DFT results

## AlCuSi2N4 (I-4)
r2SCAN+rVV10 results
calculated density: 4.31 g/cm^3
formation energy ΔEcp relative to the most competing phases: 77 meV per atom
cohesive energy (E_coh): 5.71 eV atom⁻¹